r²SCAN+rVV10 run on BBrMg₂N₂ (C2/c, #15) finished: shear modulus = 31 GPa, Young's modulus = 82 GPa